## CH3CH2CH3* dissociating to CH3CH2CH2* + H* on Al/Cu-terminated η2-CuAl(001) (b < c < a)
RPBE//rev-vdW-DF2 results
remark: not checked against measurements
reaction energy (each species adsorbed separately): 0.11 eV

## MoO2I2(ads) → MoO2I(ads) + I(ads) on Mo(110) at a NH precoverage of 10.7 nm⁻², supercell area of 1.12 nm²
rev-vdW-DF2 results
remark: the layer rearranges into a higher form than its reference, and a lower one may exist
Mo-I distance in the transition state (breaking bond): 4.36 Å
magnitude of the transition state's imaginary frequency (rigid slab): 20 cm-1
net Bader charge on the adsorbate in the transition state: -1.76 e
zero-point correction to the forward barrier: -0.03 eV

## polar orthorhombic hafnia in Pca21, orthorhombic, W at the Hf position (W_Hf), charge +1, spin 1/2, about C1 symmetry, nucleus: W with 7 O at 1.93 to 2.20 Å, part of the defect and with the most spin
PBEsol on HSE06 geometries results
remark: transition-metal guests' couplings missed their lab check; much of the isotropic part may be the PAW potential's error; the PAW potential made test molecules' isotropic parts too large; the electron may be partly the host's own; the orbital term is left out, and may be large; the isotropic part lacks core polarization
isotropic ¹⁸³W hyperfine coupling a: -113 MHz

## hexagonal molybdenum phosphide in P-6m2, hexagonal, Ni diffusing by the vacancy mechanism, substituting for Mo, as a complex with a vacant Mo site
optB86b-vdW on r2SCAN geometries results
remark: not checked against measurements
solute-vacancy binding energy (positive if they attract): 0.11 eV